Computed values

- Nb₃GaC in Cmcm: WC density of states within about 0.4 eV of the Fermi energy 0.453 states/eV per atom
- PdAu₄Al in Amm2, Cd-on-Pd substitution (Cd_Pd), 1 in every 6 substituted: DFT (PBEsol) density of states within about 0.4 eV of the Fermi energy 0.342 states/eV per atom
- ordered Ba₀.₅Sr₀.₅Zn in R3m, La-on-Ba substitution (La_Ba), 1 in every 7 substituted: HSE06 hybrid DFT density of states within about 0.4 eV of the Fermi energy 0.816 states/eV per atom
- TiPt₂Ga in Pmmn: r2SCAN meta-GGA density of states within about 0.4 eV of the Fermi energy 0.529 states/eV per atom